r²SCAN predicts that Ca in solid solution in titanium disilicide (TiSi2) in Fddd, No. 70 (rich limits set by the pure elements or spontaneous vacancies, ignoring other compounds) (remark: this method missed its lab check) has an equilibrium activation energy of diffusion by Si vacancies, from its most stable site (Ti-rich) of 1.99 eV and an equilibrium activation energy of diffusion by Si vacancies, from its most stable site (Si-rich) of 3.64 eV.